First-principles data

r²SCAN run on Y2SiBr [P63/mmc] finished: volume = 26.4 A^3/atom
r²SCAN run on SrZn2N2 [#164] finished: net magnetic moment μ = 0.00 μB/atom